First-principles data

conversion of surface-bound cyclo[C(CH<sub>2</sub>CH<sub>3</sub>)CHCH(O)CHCH] to cyclo[C(CHCH<sub>3</sub>)CHCH(O)CHCH] by O adatoms, with OH* as co-product, on Ru(10-11) was studied in harmonic transition-state theory on optB88-vdW//rev-vdW-DF2 (remark: the same calculation in rev-vdW-DF2 missed its lab check on barriers), where its log10 of the forward rate coefficient in s⁻¹ per surface site at 200 °C, for unit coverages of the reactants equals -0.1, its log10 of the forward rate coefficient in s⁻¹ per surface site at 300 °C, for unit coverages of the reactants equals 2.2, its log10 of the forward rate coefficient in s⁻¹ per surface site at 400 °C, for unit coverages of the reactants equals 3.8 and its 300 °C reverse rate constant per site at unit coverages, log10(k/s⁻¹) equals 2.7.